Calculated properties

Q: What does DFT (r2SCAN) give for PdGeF6 in R-3?
A: The average electron effective mass is 20.00 m_e.

Task: estimate the DFT (r2SCAN) result for In5 Ir1 Yb1 in P4/mmm, no. 123.
Answer: E_f -0.5 eV per atom